Calculated properties

Compound & Symmetry & Case & Theory & Remark & Phonon thermal conductivity normal to the c-axis at room temperature [W m-1 K-1] & Lattice thermal conductivity along the c axis at room temperature [W m-1 K-1] \\
\hline
4H-silicon carbide & No. 186 & Na$_{\mathrm{Si}}$ center, 4H polytype, quasi-cubic (k) Si site, neutral, 3 unpaired electrons, 1e20 defects/cm³ & PBEsol (partly with r²SCAN force constants) + T-matrix and Boltzmann transport & the same calculation in r2SCAN missed its lab check; leaves out scattering by the defect's spin or reorientation; the change in the bonds probably reaches beyond the atoms calculated; from a small supercell, whose images affect the defect strongly & 174 & 154 \\